Calculated properties

## trigonal Zn3CdMg2Se6 in P3m1, #156, neutral Zn vacancy (site 1 of 3), relative to the pure elements, supercell of 36 atoms
SevenNet-l3i5 (machine-learned potential) results
formation energy: 3.23 eV